Simulation summary

## Rb₂Ce₃O₆ (space group C2/m, #12)
r²SCAN+U results
E_f: -3.14 eV/atom

## K₆NiSi₂O₈ (space group P1̄, #2)
r²SCAN+U results
calculated direct band gap: 2.86 eV

## Sr₃RhC₄ (space group C2/m, #12)
r2SCAN results
real relative permittivity (n² − k²) at 633 nm: 5.8
ε_2 at 633 nm: 5.1

## La₁₂Co₆Au (space group Im3̄, #204)
r2SCAN results
Fermi-level density of states g(E_F) in the presence of SOC: 0.88 per eV per atom